Formula	Symmetry	System	Method	d_NN(N) in the bulk [Å]	Löwdin partial charge of N in bulk material [e]
cubic Nb	Im-3m	N_i at the pure screw dislocation, b = (1/2)⟨111⟩,, dislocation with b = 1/2⟨111⟩ lying along ⟨111⟩, defect–image distance 8.5 Å along the line	GGA-PBEsol	2.02	-0.60